crystal & case & theory & remark & result \\
\hline
bare W(110) surface & Ru atom (bonded to 5 C, and to 2 W of the surface) of intact adsorbed tricarbonyl(1,3-cyclohexadiene)ruthenium, adsorbed at an areal density of 0.88/nm² & RPBE ΔSCF on r²SCAN+rVV10 geometries & its lab check passed, but had no case like this; partly dissociated, with a bond stretched by over 18%; its calibration, in a metal, may not carry over; less sure for a transition metal in a compound & BE(Ru 3d5/2) relative to the Fermi edge with single-line experimental calibration 280.19 eV \\
Si(111), with one Cl on each top Si atom & Ru atom (in O2Ru; bonded to 2 O, and to Cl of the surface) of reacted RuO4 (split into ClO2Ru (with Cl from the slab, on Si) and 2 × O (on Si)), coverage 0.87 per nm² & PBEsol ΔSCF on r²SCAN+rVV10 geometries & its lab check passed, but had no case like this; its calibration, in a metal, may not carry over; other products may be lower; less sure, as electrons probably drifted into a level that the hole pulls down; functionals disagree widely; less sure for a transition metal in a compound & BE(Ru 3d5/2) relative to E$_{vac}$ of the surface prior to adsorption (single-line experimental calibration) 287.25 eV \\